Calculated properties

RPBE at r²SCAN's lattice gives B on Si's site next to interstitial Cu in α-quartz SiO2 (P3221) (charge 0, C1 symmetry) a mean B–O distance (defect B to 2 O neighbours) of 1.438 angstrom.